When Nb2CSSe in P3m1 is calculated with rVV10, the near-Fermi-level density of states (DOS, window half-width ≈ 0.4 eV) is 0.284 states/eV per atom.